DFT results

- Mn$_2$AgAu$_6$ [#12]: DFT (r2SCAN) principal EFG component V$_{zz}$ at the Mn site 1.11 ×10²¹ V/m², EFG asymmetry (Mn) 0.17, absolute value of the nuclear quadrupole coupling constant of manganese 8.89 MHz, position of the highest-frequency peak in the manganese NQR spectrum 2.65 MHz, principal EFG component V$_{zz}$ at the Ag site -4.67 ×10²¹ V/m², EFG asymmetry (Ag) 0.48